Calculated properties

the aqueous oxidation of the Si-Si bond of SiH(OH)2-SiH3 (a cluster model of silicon) by H2SO5, 3 further explicit waters, etchant at 1 mol/L, its parts already together, an alternative to the lowest path found, multistep oxidation by PBE0-D3(BJ)/SMD//B3LYP-D4 (remark: this method missed its lab check) → Gibbs energy of activation at 25 °C taken as the largest increase from the reactants or any preceding minimum 65.2 kJ/mol
hydrolytic Zr–N bond cleavage with H3O⁺ in acidic aqueous solution (oxidised zirconium nitride surface modelled as a ZrF3-NH2 cluster), 1 M etchant, +3 explicit H2O, hydrolytic cleavage by PBE0-D3(BJ)/SMD//B3LYP-D4 (remark: this method missed its lab check; the metal has fewer neighbors than in many solids, so may react far more easily than its film; the metal may hold too few waters; ωB97M-V's barriers on metals are below measured ones) → Gibbs energy of activation at 25 °C taken as the largest increase from the reactants or any preceding minimum 51.7 kJ/mol, log10 of the per-bond transition state theory rate in s⁻¹ at 25 °C in 1 M etchant 3.7
the aqueous cleavage of the Si-O bond of Si(OH)F2-OSi(OH)3 (a cluster model of SiO2) by H2F3⁻, 3 further explicit waters, etchant at 1 mol/L, associative path by PBE0-D3(BJ)/SMD//B3LYP-D4 (remark: this method missed its lab check) → Gibbs energy of activation at 25 °C taken as the largest increase from the reactants or any preceding minimum 31.7 kJ/mol, log10 of the per-bond transition state theory rate in s⁻¹ at 25 °C in 1 M etchant 7.2
aqueous hydrolysis, with H3PO4 assisting, of the Si-O bond joining SiH(CH3)2 and OSiH3 in a silylated-oxide or low-k-film cluster model, microsolvated by 3 extra waters, 1 mol/L etchant, associative route by r2SCAN-D4/SMD//B3LYP-D4 (remark: this method missed its lab check) → Gibbs energy of activation at 25 °C taken as the largest increase from the reactants or any preceding minimum 92.5 kJ/mol, log10 of the per-bond transition state theory rate in s⁻¹ at 25 °C in 1 M etchant -3.4
Mo–O bond cleavage in MoO2(OH)-OMoO2OH (a cluster model of MoO3) by HCl in aqueous solution, 3 additional explicit water molecules, 1 M preassociated etchant, incoming ligand binds to the metal first by PBE0-D3(BJ)/SMD//B3LYP-D4 (remark: this method missed its lab check; the metal has fewer neighbors than in many solids, so may react far more easily than its film; the metal may hold too few waters; ωB97M-V's barriers on metals are below measured ones; forms with a further bridge, which can be much lower, were left out) → Gibbs energy of activation at 25 °C taken as the largest increase from the reactants or any preceding minimum 44.4 kJ/mol, log10(k_Eyring/s⁻¹) per bond at 25 °C with 1 mol/L pre-associated etchant 5.0
the aqueous cleavage of the Si-O bond of Si(OH)3-OH by acid hydrolysis with H3O⁺, 2 further explicit waters, etchant at 1 mol/L, associative path by DLPNO-CCSD(T)/CBS//B3LYP-D4 plus ωB97M-V/SMD solvation (remark: this method missed its lab check; probably too high, as the hydronium must stay beside the bond) → Gibbs energy of activation at 25 °C taken as the largest increase from the reactants or any preceding minimum 60.8 kJ/mol, log10 of the per-bond transition state theory rate in s⁻¹ at 25 °C in 1 M etchant 2.1
Ge-Si oxidation reaction of Ge(GeH3)(SiH3)(OH)-SiH3 (a molecular model of SiGe) with aqueous peroxyacetic acid, stepwise oxidation mechanism, 3 additional explicit waters, etchant concentration 1 mol/L by ωB97M-V/SMD//B3LYP-D4 (remark: this method missed its lab check; the vibrations don't confirm a saddle; ωB97M-V's barriers for Ge and SiGe are far above those from measured etch rates) → Gibbs energy of activation at 25 °C taken as the largest increase from the reactants or any preceding minimum 73.9 kJ/mol, log10 of the per-bond transition state theory rate in s⁻¹ at 25 °C in 1 M etchant -0.2, log_10 of the second-order transition-state theory rate constant per bond in M⁻¹ s⁻¹ (25 °C, dilute limit) -0.2
aqueous oxidation of the SiF-Si back bond at a corner site of an H-capped Si10 cluster modelling silicon (111), by H2O2 with HF, multi-step oxidation pathway, 3 extra explicit waters, 1 mol L⁻¹ pre-associated etchant by PBE0-D3(BJ)/SMD//B3LYP-D4 (remark: this method missed its lab check) → Gibbs energy of activation at 25 °C taken as the largest increase from the reactants or any preceding minimum 74.3 kJ/mol, log10(k_Eyring/s⁻¹) per bond at 25 °C with 1 mol/L pre-associated etchant -0.2
the aqueous oxidation of the Si-Si bond of Si(OH)F-Si on an edge of a ten-atom cage cut from silicon and capped with H, as on a (100) face (a cluster model of silicon) by ClO⁻, 3 further explicit waters, etchant at 1 mol/L, an alternative to the lowest path found, one-step oxidation by ωB97M-V/SMD//B3LYP-D4 (remark: this method missed its lab check; only the oxidant's O transfer was searched, and its Cl transfer may be much faster) → Gibbs energy of activation at 25 °C taken as the largest increase from the reactants or any preceding minimum 34.7 kJ/mol
HF-induced Si–C bond rupture in Si(OH)3-CH2SiH3 (a molecular model of SiC or SiCO) in aqueous media, with 3 extra explicit water molecules and 1 M etchant, via an associative route other than the lowest route identified by LC-ωPBE-D3(BJ)/SMD//B3LYP-D4 (remark: this method missed its lab check) → Gibbs energy of activation at 25 °C taken as the largest increase from the reactants or any preceding minimum 163.6 kJ/mol
rupture of the Si–Si bond in SiH2F-SiH3 (a cluster representing silicon) on acid hydrolysis with H3O⁺ in aqueous medium, microsolvated by 3 extra waters, 1 mol/L etchant, associative route by ωB97M-V/SMD//B3LYP-D4 (remark: this method missed its lab check; probably too high, as the hydronium must stay beside the bond) → Gibbs energy of activation at 25 °C taken as the largest increase from the reactants or any preceding minimum 154.5 kJ/mol, log10 of the per-bond transition state theory rate in s⁻¹ at 25 °C in 1 M etchant -14.3, log_10 of the second-order transition-state theory rate constant per bond in M⁻¹ s⁻¹ (25 °C, dilute limit) -14.3
aqueous Si-O scission with F⁻ as the etching species (Si(OH)2F-OSi(OH)3 cluster for SiO2), 1 extra explicit H2O, 1 M etchant, associative mechanism by LC-ωPBE-D3(BJ)/SMD//B3LYP-D4 (remark: this method missed its lab check; with so few waters the barrier may be far off) → Gibbs energy of activation at 25 °C taken as the largest increase from the reactants or any preceding minimum 69.8 kJ/mol, log10 of the per-bond transition state theory rate in s⁻¹ at 25 °C in 1 M etchant 0.6
aqueous-phase attack of the OH⁻ ion that cleaves the Si–N bond of SiF3-N(SiH3)2 (a cluster representing silicon nitride), with 4 extra explicit water molecules and 1 M etchant, via an associative route other than the lowest route identified by r2SCAN-D4/SMD//B3LYP-D4 (remark: this method missed its lab check; rough, as a constrained structure stands in for a saddle; ωB97M-V's Si-N barriers are far below those from measured etch rates) → Gibbs energy of activation at 25 °C taken as the largest increase from the reactants or any preceding minimum 68.1 kJ/mol
aqueous-phase Si-H cleavage reaction between HF and the Si(SiH3)3-H cluster representing silicon, without additional explicit water molecules, etchant 1 mol L⁻¹, direct path (no adduct) by ωB97M-V/SMD//B3LYP-D4 (remark: this method missed its lab check) → Gibbs energy of activation at 25 °C taken as the largest increase from the reactants or any preceding minimum 175.8 kJ/mol, log10 of the per-bond transition state theory rate in s⁻¹ at 25 °C in 1 M etchant -18.0, log_10 of the second-order transition-state theory rate constant per bond in M⁻¹ s⁻¹ (25 °C, dilute limit) -18.0
Si-O bond breaking by HF2⁻(aq) in SiO2 modeled as a SiF3-OSiF3 cluster, microsolvated by 3 extra waters, 1 mol/L etchant, associative route by r2SCAN-D4/SMD//B3LYP-D4 (remark: this method missed its lab check; rough, as its top isn't a saddle) → Gibbs energy of activation at 25 °C taken as the largest increase from the reactants or any preceding minimum 17.5 kJ/mol, log10 of the per-bond transition state theory rate in s⁻¹ at 25 °C in 1 M etchant 9.7
the aqueous cleavage of the Si-O bond of Si(OSiH3)2(CH3)-OSiH3 (a cluster model of a low-k organosilicate) by HF with H3O⁺, 3 further explicit waters, etchant at 1 mol/L, its parts already together, associative path by r2SCAN-D4/SMD//B3LYP-D4 (remark: this method missed its lab check) → Gibbs energy of activation at 25 °C taken as the largest increase from the reactants or any preceding minimum 83.5 kJ/mol, log10(k_Eyring/s⁻¹) per bond at 25 °C with 1 mol/L pre-associated etchant -1.8
the aqueous cleavage of the Si-Si bond of SiH(OSiH3)2-SiH3 (a cluster model of silicon's native oxide) by NH2O⁻, 3 further explicit waters, etchant at 1 mol/L, associative path by ωB97M-V/SMD//B3LYP-D4 (remark: this method missed its lab check) → Gibbs energy of activation at 25 °C taken as the largest increase from the reactants or any preceding minimum 33.3 kJ/mol, log10 of the per-bond transition state theory rate in s⁻¹ at 25 °C in 1 M etchant 7.0
water-induced Sc–O bond scission in aqueous Sc(OH)2(H2O)-OSc(OH)2(H2O) (a molecular model of Sc2O3), hydrolysis pathway, in pure water, 3 extra water molecules treated explicitly by r2SCAN-D4/SMD//B3LYP-D4 (remark: this method missed its lab check; the metal has fewer neighbors than in many solids, so may react far more easily than its film; the metal may hold too few waters; ωB97M-V's barriers on metals are below measured ones; forms with a further bridge, which can be much lower, were left out) → Gibbs energy of activation at 25 °C taken as the largest increase from the reactants or any preceding minimum 29.8 kJ/mol, log10(k_Eyring/s⁻¹) per bond at 25 °C in pure water 7.6
the aqueous cleavage of the Si-Si bond of SiH3-SiH3 (a cluster model of silicon) by HF, 2 further explicit waters, etchant at 1 mol/L, associative path by ωB97M-V/C-PCM//B3LYP-D4 (remark: this method missed its lab check) → Gibbs energy of activation at 25 °C taken as the largest increase from the reactants or any preceding minimum 137.0 kJ/mol, log10 of the per-bond transition state theory rate in s⁻¹ at 25 °C in 1 M etchant -11.2
the aqueous cleavage of the Si-O bond of Si(OH)3-OB(OH)2 (a cluster model of borosilicate glass) by H2PO4⁻, 3 further explicit waters, etchant at 1 mol/L, associative path by ωB97M-V/C-PCM//B3LYP-D4 (remark: this method missed its lab check) → Gibbs energy of activation at 25 °C taken as the largest increase from the reactants or any preceding minimum 48.3 kJ/mol, log10 of the per-bond transition state theory rate in s⁻¹ at 25 °C in 1 M etchant 4.3
the aqueous cleavage of the Si-N bond of Si(NH2)3-NH2 (a cluster model of silicon nitride) by HF, 6 further explicit waters, etchant at 1 mol/L, an alternative to the lowest path found, associative path by LC-ωPBE-D3(BJ)/SMD//B3LYP-D4 (remark: this method missed its lab check; ωB97M-V's Si-N barriers are far below those from measured etch rates) → Gibbs energy of activation at 25 °C taken as the largest increase from the reactants or any preceding minimum 28.7 kJ/mol
water-phase oxidation of Si-Si in the silicon model cluster SiF3-SiH3 by H2O2 with the F⁻ anion, cluster + 3 explicit waters, 1 mol dm⁻³ etchant as a preassociated complex, competing non-lowest path, multistep oxidation by PBE0-D3(BJ)/SMD//B3LYP-D4 (remark: this method missed its lab check) → Gibbs energy of activation at 25 °C taken as the largest increase from the reactants or any preceding minimum 27.0 kJ/mol
the aqueous oxidation of the Si-H bond of SiH(GeH3)(OH)-H (a cluster model of SiGe) by HO2⁻, 3 further explicit waters, etchant at 1 mol/L, multistep oxidation by r2SCAN-D4/SMD//B3LYP-D4 (remark: this method missed its lab check) → Gibbs energy of activation at 25 °C taken as the largest increase from the reactants or any preceding minimum 37.1 kJ/mol, log10 of the per-bond transition state theory rate in s⁻¹ at 25 °C in 1 M etchant 6.3
aqueous-phase scission of the Si-O linkage by H3PO4 in the Si(CH3)F2-OSiH3 cluster representing a low-κ SiCOH dielectric, with 3 extra explicit water molecules and 1 M etchant, via an associative route other than the lowest route identified by LC-ωPBE-D3(BJ)/SMD//B3LYP-D4 (remark: this method missed its lab check) → Gibbs energy of activation at 25 °C taken as the largest increase from the reactants or any preceding minimum 68.2 kJ/mol
the aqueous cleavage of the Si-N bond of Si(NHSiH3)(NH2)2-NH2 (a cluster model of silicon nitride) by H2PO4⁻, 3 further explicit waters, etchant at 1 mol/L, associative path by LC-ωPBE-D3(BJ)/SMD//B3LYP-D4 (remark: this method missed its lab check; ωB97M-V's Si-N barriers are far below those from measured etch rates) → Gibbs energy of activation at 25 °C taken as the largest increase from the reactants or any preceding minimum 23.1 kJ/mol, log10 of the per-bond transition state theory rate in s⁻¹ at 25 °C in 1 M etchant 8.7
reaction of H3O⁺(aq) with the SiO2 model cluster SiF3-OSiH3 that hydrolyzes the Si–O bond, microsolvated by 2 extra waters, 1 mol/L etchant, associative route by r2SCAN-D4/SMD//B3LYP-D4 (remark: this method missed its lab check; probably too high, as the hydronium must stay beside the bond) → Gibbs energy of activation at 25 °C taken as the largest increase from the reactants or any preceding minimum 62.4 kJ/mol, log10 of the per-bond transition state theory rate in s⁻¹ at 25 °C in 1 M etchant 1.9
Si-O bond breaking by OH⁻(aq) in SiO2 modeled as a SiF3-OSi(OH)3 cluster, microsolvated by 2 extra waters, 1 mol/L etchant, associative route by ωB97M-V/SMD//B3LYP-D4 (remark: this method missed its lab check) → Gibbs energy of activation at 25 °C taken as the largest increase from the reactants or any preceding minimum 73.8 kJ/mol, log10 of the per-bond transition state theory rate in s⁻¹ at 25 °C in 1 M etchant -0.1
the aqueous cleavage of the Si-O bond of Si-OH at a corner of the cube Si8O12, whose other corners bear H (a cluster model of SiO2) by F⁻, 3 further explicit waters, etchant at 1 mol/L, associative path by ωB97M-V/C-PCM//B3LYP-D4 (remark: this method missed its lab check) → Gibbs energy of activation at 25 °C taken as the largest increase from the reactants or any preceding minimum 109.1 kJ/mol, log10 of the per-bond transition state theory rate in s⁻¹ at 25 °C in 1 M etchant -6.3
the aqueous cleavage of the Ge-Ge bond of Ge(GeH3)(OH)F-GeH3 (a cluster model of germanium) by water, 3 further explicit waters, in pure water, associative path by ωB97M-V/C-PCM//B3LYP-D4 (remark: this method missed its lab check; ωB97M-V's barriers for Ge and SiGe are far above those from measured etch rates) → Gibbs energy of activation at 25 °C taken as the largest increase from the reactants or any preceding minimum 144.5 kJ/mol, log10(k_Eyring/s⁻¹) per bond at 25 °C in pure water -12.5
In-P bond breaking by OH⁻(aq) in InP modeled as an In(OH)2(H2O)-PH2 cluster, 1 M etchant, +3 explicit H2O, hydrolytic cleavage by PBE0-D3(BJ)/SMD//B3LYP-D4 (remark: this method missed its lab check; the metal has fewer neighbors than in many solids, so may react far more easily than its film; the metal may hold too few waters; ωB97M-V's barriers on metals are below measured ones) → Gibbs energy of activation at 25 °C taken as the largest increase from the reactants or any preceding minimum 111.6 kJ/mol, log10 of the per-bond transition state theory rate in s⁻¹ at 25 °C in 1 M etchant -6.8
cleavage by HF2⁻ of the Si–N bond of Si(SiH3)2(NH2)–NHSiH3, a silicon-rich silicon nitride cluster, in aqueous medium, with 3 extra explicit water molecules and 1 M etchant, via an associative route other than the lowest route identified by LC-ωPBE-D3(BJ)/SMD//B3LYP-D4 (remark: this method missed its lab check; ωB97M-V's Si-N barriers are far below those from measured etch rates) → Gibbs energy of activation at 25 °C taken as the largest increase from the reactants or any preceding minimum 60.3 kJ/mol
the aqueous oxidation of the Si-Ge bond of SiH2(OH)-GeH3 (a cluster model of SiGe) by H2O2 with HCl, 3 further explicit waters, etchant at 1 mol/L, its parts already together, multistep oxidation by LC-ωPBE-D3(BJ)/SMD//B3LYP-D4 (remark: this method missed its lab check; ωB97M-V's barriers for Ge and SiGe are far above those from measured etch rates) → Gibbs energy of activation at 25 °C taken as the largest increase from the reactants or any preceding minimum 104.4 kJ/mol, log10(k_Eyring/s⁻¹) per bond at 25 °C with 1 mol/L pre-associated etchant -5.5